CsAuO (space group I4/mmm, no. 139) / DFT (PBEsol) / shear modulus (Hill average): 9.88 GPa / Young's modulus (Hill average): 26.34 GPa / elastic constant C11: 45.57 GPa / elastic constant C12: 19.23 GPa / elastic constant C13: 14.18 GPa / elastic constant C33: 49.62 GPa
La5Ga4Al (space group P4/mmm, no. 123) / DFT (r2SCAN) / volume: 27.0 Å³ per atom